First-principles data

We ran r2SCAN on a Si dangling bond (backed by three Si, a model of the Pb1 centre) with added H near the interface of SiO2 on Si(001), model 2 (1.1 Å into the Si from interface 2) (remark: one site in one model; a lower structure may be missing; the same calculation in HSE06 missed its lab check) and found that its energy gained on binding H from an interstitial site 7.0 Å deep in the Si (positive if bound), with EF at the Si valence-band maximum is 2.02 eV, its Eb (relative to H_i at 7.0 Å depth in Si, EF = EV + Eg/2 of Si, positive if bound) is 2.40 eV and its binding energy with respect to the hydrogen interstitial 7.0 Å deep in the silicon (positive when bound) for a Fermi level at the silicon conduction band edge is 2.35 eV.